Simulation summary

Formula & Case & Theory & Remark & Result \\
\hline
H interstitial near the Si(001) interface with HfSiO4 & 0.1 Å into the Si from interface 1, the upper (001) face of Si against HfSiO4, bonded to 1 O at charge +1, bonded to 1 Si at charge -1, Fermi level at the VBM of Si, against H2 molecules & HISS & one site in one model; its rebonding leaves an atom further out short of a bond; not checked against measurements & formation energy (charge 0) 1.38 eV \\
CCHN adsorbed on CoSi2(110) exposing both Co and Si atoms & - & RPBE//rev-vdW-DF2 & the same calculation in rev-vdW-DF2 missed its lab check & formation energy (against CH4(g), NH3(g) and H2(g)) 3.99 eV \\
vacant Si site near the interface between a SiO2 overlayer and Si0.75Ge0.25(110) constrained to the in-plane lattice of Si & distance 2.9 Å into Si0.75Ge0.25 from interface 1, 2 Ge + 2 Si coordinated site, E_F at VBM of Si0.75Ge0.25, elemental Si reference & HISS & one site in one model; the carrier is trapped on other atoms nearby; not checked against measurements & formation energy (charge -1) 4.24 eV \\
SiHC(CH3)(NCH3)2 surface species on NiSi(010) with Ni and Si in the outermost layer (axis lengths b < a < c) & - & rev-vdW-DF2 & this method missed its lab check & formation energy (against CH4(g), NH3(g), SiH4(g) and H2(g)) 2.34 eV \\
Ir(CH2CHCHCH2)Cp adsorbed on Ir(111) precovered with 7.4 O per nm² & slab cell with a surface area of 1.61 nm² & optB88-vdW//rev-vdW-DF2 & the same calculation in rev-vdW-DF2 missed its lab check on clean surfaces & formation energy (against Ir(CH2CHCHCH2)Cp(g)) -1.23 eV; change in adsorption energy from the clean surface (positive if weaker) -0.16 eV \\
Hf(cyclo[C(CH2)CHCHCHCH])(CH3O)(MeCp)(CH3) adsorbed on Hf/N-terminated HfN(100) & - & r²SCAN+rVV10//rev-vdW-DF2 & the same calculation in rev-vdW-DF2 missed its lab check; an adsorbate's ring lies on the surface, and has nearly left its metal & formation energy (against Hf(s), CH4(g), H2O(g) and H2(g)) 8.96 eV \\
CH3O on Rh(211) at an initial Cp coverage of 1.7 nm⁻² & slab cell with a surface area of 1.78 nm² & RPBE//rev-vdW-DF2 & the same calculation in rev-vdW-DF2 missed its lab check on clean surfaces; the search may have missed a lower arrangement of the layer & formation energy (against CH4(g), H2O(g) and H2(g)) 1.22 eV \\
atomic H adsorbed on Si-terminated NiSi2(111) precovered with 7.8 Cl per nm² & 1.15 nm² cell & RPBE//rev-vdW-DF2 & the same calculation in rev-vdW-DF2 missed its lab check on clean surfaces & formation energy (against H2(g)) 0.27 eV; change in adsorption energy from the clean surface (positive if weaker) 0.49 eV \\
CH2OH adsorbed on Mo(110) precovered with 2.3 (EtCp) per nm² & 1.75 nm² cell & optB88-vdW//rev-vdW-DF2 & the same calculation in rev-vdW-DF2 missed its lab check on clean surfaces & formation energy (against CH4(g), H2O(g) and H2(g)) 0.80 eV \\
adsorbed COOH on Ru(10-15) with preadsorbed O at 8.9 atoms/nm² & slab cell with a surface area of 1.35 nm² & rev-vdW-DF2 & this method missed its lab check on clean surfaces; the search may have missed a lower arrangement of the layer & formation energy (against H2O(g), CH4(g) and H2(g)) 1.49 eV; change in adsorption energy from the clean surface (positive if weaker) 0.73 eV \\
O-site Cl dopant in amorphous InGaZnO (In/Ga/Zn = 1/4/1) & site-averaged, Fermi level at the conduction band minimum (n-type limit), ½Cl2 and ½O2 references & HSE06 & a learned potential made the glass; not checked against measurements & formation energy (charge +1) 2.35 eV \\
Al(CH3CH(CH2)CH3)3Cl on D023-ZrAl3(110), Al-terminated & - & optB88-vdW//rev-vdW-DF2 & the same calculation in rev-vdW-DF2 missed its lab check & formation energy (against Al(s), CH4(g), HCl(g) and H2(g)) 4.42 eV \\